crystal & symmetry & case & theory & remark & result & lab value \\
\hline
AlOCl & Pmmn & - & optB88-vdW & - & shear modulus (Hill average) 38.32 GPa; Young's modulus (Hill average) 92.73 GPa; Poisson's ratio (Hill average) 0.210 & - \\
SrPd2Sb2 & I4/mmm & at 8 GPa & DFT (PBEsol) & - & density of states within about 0.2 eV of the Fermi level 0.343 states/eV per atom & - \\
stishovite (SiO2) & P42/mnm & - & SevenNet-l3i5 (machine-learned potential) & - & formation energy -2.6 eV per atom & formation enthalpy -874.4 kJ/mol (stishovite, 298 K) \\
Co$_4$RuSi$_{10}$ & I4/mmm & under biaxial strain of -2% in the (001) plane & PET-OMat-S (machine-learned potential) & - & volume 13 Å³ per atom & - \\
NbLiO$_3$ & C2/m & ε_[010] = +1.6%, uniaxial & DFT (PBEsol) & - & hole mass (harmonic mean over directions) 1.433 m_e; energy relative to the unstrained cell 1.386 meV/atom; uniaxial stress, positive in tension 2.488 GPa & - \\
NbYO$_4$ & P2/c & under biaxial strain of -0.75% in the (010) plane & DFT (PBE) & - & lattice constant a 5.097 Å; lattice constant b 5.531 Å; lattice constant c 5.302 Å; density 5.492 g/cm³; mean distance to the nearest neighbour 1.974 Å; shortest distance from O to its first shell of neighbours 1.865 Å & unstrained NbYO4 (β-fergusonite, C2/c): density 5.57 g/cm³ (calculated from cell) \\
ordered Cd$_{0.5}$Hg$_{0.5}$S & P3m1 & under biaxial strain of +0.8% in the (10$\bar{1}$0) plane & Stillinger-Weber (force field) & - & energy relative to the unstrained cell 1.192 meV/atom; mean in-plane stress, positive in tension 0.946 GPa & - \\
Al$_9$Fe$_2$Ba & P6/mmm & under biaxial strain of -0.5% in the (0001) plane & MS2 & doubtful & density of states within about 0.4 eV of the Fermi level 0.511 states/eV per atom & - \\
ZrCl & - & two-dimensional crystal & DFT (r2SCAN) & - & lowest optical phonon at the zone centre (negative if imaginary) 89.43 cm⁻¹ & - \\
PdK$_2$C$_2$ & P$\bar{3}$m1 & - & DFT (PBE) & - & electron effective mass 0.38 electron masses & - \\
CuAu-I ordered In$_{0.5}$Ga$_{0.5}$As & P$\bar{4}$m2 & under biaxial strain of -0.75% in the (001) plane & revPBE & without LO-TO splitting & highest zone-center phonon 228 cm⁻¹ & - \\
OsRb$_2$Cl$_3$Br$_3$ & Fmm2 & in the K$_2$OsCl$_3$Br$_3$ lattice & DFT (PBEsol) & - & density of states within about 0.2 eV of the Fermi level 0.534 states/eV per atom; spin polarisation near the Fermi level -97.83 %; largest spin moment on one atom 1.292 μB & - \\
ordered PtGe$_{0.125}$Si$_{0.875}$ & Pm & - & DFT (r2SCAN) & - & shortest distance from Pt to its first shell of neighbours 2.399 Å; longest distance from Pt to its first shell of neighbours 2.999 Å & - \\
ordered Al$_{0.75}$In$_{0.25}$ & Pm$\bar{3}$m & - & MACE-MPA-0 (machine-learned potential) & - & longitudinal speed of sound in a polycrystal 4.129 km/s; transverse speed of sound in a polycrystal 1.859 km/s; elastic Debye temperature 234.5 K & - \\
Mg$_5$Ge$_3$O$_8$ & Cm & 1 GPa & rev-vdW-DF2 & - & theoretical band gap 1.2 eV & - \\
PdTiSi$_2$ & Pmc2$_1$ & - & RPBE & - & density of states within about 0.2 eV of the Fermi level 0.426 states/eV per atom & - \\